DFT results

* Cu2KSe4Ta [#40]: HSE06 hybrid DFT net spin moment 0.00 Bohr magnetons per atom
* LuPt2Th [#31]: r2SCAN meta-GGA net spin moment 0.00 Bohr magnetons per atom
* rutile molybdenum(IV) oxide: r2SCAN+U net spin moment 0.67 Bohr magnetons per atom
* C2CoLa [#38]: r2SCAN meta-GGA net spin moment 0.00 Bohr magnetons per atom
* Cr2H5Na [#107]: r2SCAN meta-GGA net spin moment 0.00 Bohr magnetons per atom
* Tl3OI [R-3m]: r2SCAN+rVV10 net spin moment 0.00 Bohr magnetons per atom
* silver antimony ditelluride [#166]: r2SCAN+rVV10 net spin moment 0.00 Bohr magnetons per atom
* O3PtSr2 [#71]: HSE06 hybrid DFT net spin moment 0.00 Bohr magnetons per atom